Simulation summary

formula, space group, case, theory, result
ordered PtGe0.25Si0.75, No. 6, -, r2SCAN, density of states within about 0.2 eV of the Fermi level 0.215 states/eV per atom
Pb3GeSn2, Cm, -, PBE, density of states within about 0.2 eV of the Fermi level 0.224 states/eV per atom
Ag3As, No. 25, +2% (001) biaxial strain, PBEsol, volume 17 Å³/atom
CN3Ti4, No. 47, at 6 GPa, PBE, calculated band gap 0.0 eV
ordered In0.5GaAl0.5O3, No. 146, +1.2% (0001) biaxial strain, HSE06@PBE, calculated band gap 4.1 eV
Sc2YAlO6, P-6m2, -, SevenNet-l3i5 (machine-learned potential), formation energy -3.2 eV/atom
ordered Ga0.25Al0.75P0.75As0.25, No. 8, -1% (001) biaxial strain, PBEsol, lattice constant a 12.80 Å; lattice constant b 3.861 Å; lattice constant c 6.800 Å; density 3.191 g/cm³; mean distance to the nearest neighbour 2.364 Å; shortest distance from Al to its first shell of neighbours 2.355 Å
Ga5AsSb4, R3m, -, PBEsol, density of states within about 0.2 eV of the Fermi level 0.028 states/eV per atom